crystal	space group	measured	method	theoretical band gap Eg [eV]
Sr3Ga3N5	P-1, #2	-	HSE06	2.55
tetragonal chalcocite (Cu2S)	-	Cu2S (P21/c): band gap = 1.2 eV (p-type)	HSE06	1.47
breathing pyrochlore CuGaCr4S8	-	-	HSE06	1.63
Ag2MgGeO4	I-4, #82	-	an optimally tuned hybrid with spin-orbit coupling	3.46
Lu3SbO7	Cmcm, #63	-	HSE06	4.71
NaYO2	R-3m, #166	-	DD-r2SCANH with spin-orbit coupling	7.60
Ca2Zn5Ge	P2_1/m, #11	-	r2SCAN+rVV10	0.00
AgCd2AlTe4	I-42m, #121	-	G0W0 with spin-orbit coupling	1.80
Ge4SbSe5	Immm	-	r2SCAN+rVV10	0.00
hexagonal InGaO3	P63/mmc	InGaO3 (β-Ga2O3 type, C2/m): band gap = 3.3 eV (approximate)	HSE06	3.32
CdBe4Te5	I-4m2	-	G0W0 with spin-orbit coupling	2.67
PdHfF6	R-3, #148	-	HSE06	4.40